Computed values

compound, symmetry, method, result
C4H12B10O4, P-1, r2SCAN+rVV10, effective mass of electrons in the [1−1−1] direction 0.85 m0; electron mass 10° off the [11−1] direction 6.3 m0; electron mass 14° off the [1−11] direction 11 m0
GaKSi, P-6m2, r²SCAN, in-plane electron effective mass m*ab 0.36 m0; me* along c 0.89 m0